DFT results

PBEsol, with HSE06's band energies run on pyrite-type tin dioxide finished: acoustic phonons' share of the holes' resistance, to the nearest 5% = 10 %, momentum relaxation time of holes = 4 fs, hole mobility from full matrix elements, along the best axis = 3 cm²/(V s), size of the Seebeck coefficient with 10¹⁸ holes per cm³, by that model = 760 μV/K, holes' density-of-states mass on HSE06's bands = 13.88 mₑ, weighted hole mobility, the mobility times the density-of-states mass to the power 3/2 = 130 cm²/(V s)